Task: estimate the HSE06 result for He_i (q = 0) in LaTiO3 [R-3c, no. 167] (30-atom cell).
Answer: density of states within about 0.4 eV of the Fermi level 0.326 states/eV per atom

Task: estimate the r2SCAN+SOC result for HgSn3SbAs [P21/m, no. 11].
Answer: density of states within about 0.4 eV of the Fermi level 0.439 states/eV per atom

Task: estimate the r2SCAN+SOC result for MgPt2Al [I4/mmm, no. 139].
Answer: density of states within about 0.4 eV of the Fermi level 0.274 states/eV per atom

Task: estimate the PBEsol result for Lu_Y (next to 2 Sb, 1 Sn and 3 Te) in Y8SnSb3Te4 [R-3m, no. 166] (12.5% Lu).
Answer: density of states within about 0.4 eV of the Fermi level 0.346 states/eV per atom

Task: estimate the HSE06 result for Ir_i (q = 0) in Sc3Ir2Ga3 [P31m, no. 157] (24-atom cell).
Answer: density of states within about 0.4 eV of the Fermi level 0.480 states/eV per atom

Task: estimate the HSE06 result for V_Ca (q = 0) in Ca2Pt3AlGe4 [P-4m2, no. 115] (30-atom cell).
Answer: density of states within about 0.4 eV of the Fermi level 0.377 states/eV per atom

Q: What does r2SCAN+SOC give for V_Te (q = 0) in Sc8As3Te3Se [R-3m, no. 166] (30-atom cell)?
A: The density of states within about 0.4 eV of the Fermi level is 0.566 states/eV per atom.

Q: What does HISS give for TaTi5C4Si2 [P-3m1, no. 164]?
A: The density of states within about 0.4 eV of the Fermi level is 0.249 states/eV per atom.

Q: What does optB86b-vdW give for Zr5N2 [P-1, no. 2]?
A: The density of states within about 0.4 eV of the Fermi level is 0.722 states/eV per atom.

Task: estimate the PBEsol result for SrCr4Se8 [R-3m, no. 166].
Answer: density of states within about 0.4 eV of the Fermi level 0.530 states/eV per atom, spin polarisation near the Fermi level 86.01 % and largest spin moment on one atom 2.683 μB

Task: estimate the MS1 result for WCrB2 [I41md, no. 109].
Answer: density of states within about 0.4 eV of the Fermi level 0.420 states/eV per atom

Q: What does WC give for Ag8Cu [P-3m1]?
A: The density of states within about 0.4 eV of the Fermi level is 0.259 states/eV per atom.

Q: What does HSE06 give for As substituting for Ge (site 3 of 10) in Sn2Ge5 [Cm] (1 in 30)?
A: The density of states within about 0.4 eV of the Fermi level is 0.102 states/eV per atom.

Q: What does r2SCAN give for AgCu2MnSe4 [I-42m, no. 121]?
A: The density of states within about 0.4 eV of the Fermi level is 0.538 states/eV per atom, the spin polarisation near the Fermi level is 41.93 % and the largest spin moment on one atom is 3.302 μB.

Task: estimate the PBEsol result for Zr_Hf (q = 0) in Hf3Zr7Ga3Sb3 [P-62m, no. 189] (32-atom cell).
Answer: density of states within about 0.4 eV of the Fermi level 0.605 states/eV per atom

Task: estimate the HISS result for Pt_i (q = 0) in Pt3CuAl6 [P3m1, no. 156] (40-atom cell).
Answer: density of states within about 0.4 eV of the Fermi level 0.146 states/eV per atom

Task: estimate the MS-B86bl result for a neutral H interstitial in SrNbO3 [I4/mcm] (30-atom cell).
Answer: density of states within about 0.4 eV of the Fermi level 0.236 states/eV per atom

Q: What does PBEsol give for In_Ir in Cu3Au-type TiIr3 (1 in 24)?
A: The density of states within about 0.4 eV of the Fermi level is 0.674 states/eV per atom.

Task: estimate the r2SCAN+D3(BJ)-ATM result for V_Cu (q = 0) in Rh3CuAl4 [Pmmm, no. 47] (32-atom cell).
Answer: density of states within about 0.4 eV of the Fermi level 0.347 states/eV per atom

Q: What does PBEsol give for IrNi3Si4 [R3, no. 146]?
A: The density of states within about 0.4 eV of the Fermi level is 0.299 states/eV per atom.

Task: estimate the r2SCAN result for Ta6W5Mo [Immm].
Answer: density of states within about 0.4 eV of the Fermi level 0.755 states/eV per atom, shear modulus (Hill average) 66.70 GPa, Young's modulus (Hill average) 184.0 GPa, Poisson's ratio (Hill average) 0.380, longitudinal speed of sound in a polycrystal 4.452 km/s and transverse speed of sound in a polycrystal 1.961 km/s

Q: What does rev-vdW-DF2 give for Hf2SnS5Te [P3m1, no. 156]?
A: The density of states within about 0.4 eV of the Fermi level is 0.144 states/eV per atom.

Q: What does PBEsol give for PdAgF4 [P21/c, no. 14] (remark: doubtful: a missing or small moment may come from starting with too little spin, or none)?
A: The density of states within about 0.4 eV of the Fermi level is 0.419 states/eV per atom.

Q: What does r2SCAN give for V_Au (q = 0) in SrPd3Au2 [P6/mmm, no. 191] (36-atom cell)?
A: The density of states within about 0.4 eV of the Fermi level is 0.545 states/eV per atom.

Task: estimate the HSE06 result for In2CuMnS4 [I-42m, no. 121].
Answer: density of states within about 0.4 eV of the Fermi level 0.303 states/eV per atom, spin polarisation near the Fermi level -37.82 % and largest spin moment on one atom 4.382 μB

Task: estimate the r2SCAN result for V_Ti (q = 0) (site 3 of 3) in Ti3Pd4Al [Pmma, no. 51] (32-atom cell).
Answer: density of states within about 0.4 eV of the Fermi level 0.748 states/eV per atom, spin polarisation near the Fermi level 26.44 %, net spin moment of the cell 8.858 μB and largest spin moment on one atom 0.822 μB

Q: What does rev-vdW-DF2 give for Sn substituting for Al in AuAl [P-31m] (1 in 18)?
A: The density of states within about 0.4 eV of the Fermi level is 0.205 states/eV per atom.

Task: estimate the HSE06 result for Ga_Au (site 3 of 3) in Au5Ag [P-6m2, no. 187] (5% Ga) (remark: doubtful: the k-mesh, or the interpolation on it, may be too coarse).
Answer: density of states within about 0.4 eV of the Fermi level 0.278 states/eV per atom

Task: estimate the HSE06 result for In substituting for Al (11-fold site) in NpAl4 [Imma] (12.5% In) (remark: not the ground state).
Answer: density of states within about 0.4 eV of the Fermi level 0.305 states/eV per atom, spin polarisation near the Fermi level -0.91 %, net spin moment of the cell 7.989 μB and largest spin moment on one atom 3.606 μB

Q: What does HSE06 give for RhPd4Pt4 [Cm]?
A: The density of states within about 0.4 eV of the Fermi level is 1.207 states/eV per atom and the energy of mixing from RhPt8 and RhPd8 in the I4/mmm structure is -17.12 meV/atom.

Task: estimate the LDA result for Al3BNAs3 [P1, no. 1].
Answer: density of states within about 0.4 eV of the Fermi level 0.079 states/eV per atom

Q: What does WC give for CdIrAlSn [Cmc21, no. 36]?
A: The density of states within about 0.4 eV of the Fermi level is 0.337 states/eV per atom.